Simulation summary

r2SCAN meta-GGA gives ordered Zr0.5Hf0.5Si0.5Ge0.5 (space group Pmmm, no. 47) a calculated band gap of 0.00 eV.
AM05 predicts that Ge3Nb2Si3Ta (space group C2, no. 5) (remark: doubtful: it includes the strain energy of another functional's geometry) has a formation enthalpy of -0.52 eV/atom.
r2SCAN+rVV10 predicts that C3H6CrN2O6 (space group P21/m, no. 11) (at 2 GPa) has a unit cell dimension a of 7.142 angstrom, a b of 6.197 angstrom, a unit-cell edge length c of 7.868 angstrom, a density of 2.224 g cm⁻³, a mean nearest-neighbor separation of 1.193 angstrom and a volume change of -9.015 %.
DFT (PBEsol) predicts that ordered Mg0.25Cd0.25Hg0.5Se (space group R3m, no. 160) has a Hill shear modulus of 14.45 GPa, a Young's modulus (Voigt–Reuss–Hill average) of 39.56 GPa, a C11 of 75.61 GPa, a C12 of 41.62 GPa, a C13 of 35.57 GPa and a C33 of 76.57 GPa.